First-principles data

a-SiO₂ (4.1 OH/nm²), reaction (O)2Zr(NMe2)2* + H2O → (O)2Zr(NMe2)(OH)* + HNMe2 (co-reactant's ligand exchange; following O-H* + Zr(NMe2)4 → O-Zr(NMe2)3* + HNMe2 and then O-H* + O-Zr(NMe2)3* → (O)2Zr(NMe2)2* + HNMe2; the grafted Zr is bonded to two O and one OH of the surface), A_cell = 1.45 nm² by r²SCAN+rVV10 (remark: not checked against measurements; includes a rearrangement of the surface; one patch of a glass that a learned potential made) → adsorption energy E_ads of the reactant (negative = exothermic) -0.82 eV
hydrogen-passivated Si(100)-2×1 surface with one H bonded to each dimer Si atom, reaction Si-H* + B(OiPr)3 → Si-B(OiPr)2* + iPrOH (ligand exchange on a hydrogen-ended surface), A_cell = 1.18 nm² by RPBE//r²SCAN+rVV10 (remark: not checked against measurements) → adsorption energy E_ads of the reactant (negative = exothermic) 0.43 eV, overall reaction energy ΔE (isolated reactants → isolated products) 1.44 eV, ΔE from infinitely separated reactants to infinitely separated products for the best of the sites tested 1.39 eV, energy of reaction with all products still adsorbed, relative to the isolated reactants 1.99 eV, volatile by-product desorption energy -0.55 eV
hydroxyl-covered α-Al₂O₃(0001) surface bearing 15.3 bridging OH groups nm⁻², reaction W(CO)6 → W(CO)5* + CO (neutral ligand's displacement), in-plane supercell area 1.37 nm² by rev-vdW-DF2//r²SCAN+rVV10 (remark: not checked against measurements) → E_ads before reaction (negative = bound) -0.37 eV, reaction energy ΔE, separated reactants → separated products 0.70 eV, E_rxn at the most stable site found (separated products vs. separated reactants) 0.49 eV, E(adsorbed products) − E(separated reactants), before desorption 0.52 eV, energy of desorption of the gaseous product 0.19 eV
bromine-passivated Ge(100)-2×1 surface with one bromine atom on each dimer atom, etch step (*Ge)2(*GeBr)GeBr + HF(g) → (*Ge)2(*GeBr)GeF + HBr(g) (HF replacing Br), A_cell = 1.28 nm² by rev-vdW-DF2//r²SCAN+rVV10 (remark: not checked against measurements) → adsorption energy E_ads before reaction (negative = exothermic) -0.22 eV, overall reaction energy (isolated reactants to isolated products) 0.55 eV, reaction energy ΔEr (free reactants to adsorbed products, desorption excluded) 0.31 eV, desorption energy E_des of the volatile product 0.24 eV